r2SCAN ΔSCF on r2SCAN+rVV10 geometries gives a surface Ir atom (bonded to 9 Ir, and to C of the adsorbate; 0.2 Å above the adsorbate-free surface's top heavy atom; one of 3 alike) beside intact adsorbed Co(CO)3(NO) on bare Ir(111) surface (coverage 0.98 × 10¹⁴ cm⁻²) (remark: its lab check passed, but had no case like this; at best metastable, as a reacted form is lower) a BE(Ir 4f7/2) relative to the Fermi edge with single-line experimental calibration of 60.87 eV, an Ir 4f7/2 core-level shift with respect to the substrate line of 0.06 eV, an initial-state component of the Ir 4f7/2 binding energy shift with respect to the substrate line of -0.16 eV and a final-state contribution to the Ir 4f7/2 core-level shift relative to the substrate peak of 0.22 eV.